Simulation summary

## Co1 Ge2 Pd2 Ru1 in P-6m2
GGA-PBEsol results
remark: doubtful
highest spin magnetic moment among all atomic sites: 0.270 μB